Computed values

With r2SCAN0, we obtain for cubic Laves phase LaAl2 an enthalpy of formation of -0.61 eV atom⁻¹. In experiments on it, the formation enthalpy is -36 kcal/mol (298 K).
Calculations on filled skutterudite LaRu4P12 with r2SCAN+D3 yield an effective isotropic shear modulus μ of 113 GPa, a polycrystalline elastic modulus E of 280 GPa, a ν (polycrystalline) of 0.240, a C11 of 326 GPa, a C12 of 107 GPa and a C13 of 107 GPa.
With revPBE+D3, we obtain for tetragonal LiLuF4 an enthalpy of formation of -3.65 eV atom⁻¹.
With DFT-HSE06, we obtain for MnWO4 (P2/c) a theoretical electronic band gap of 3.53 eV.